Computed values

niobium titanium nitride Nb5TiN6 (P-3m1) by LDA -> density of electronic states g(E) within roughly 0.4 eV on either side of the Fermi level 0.468 states/eV per atom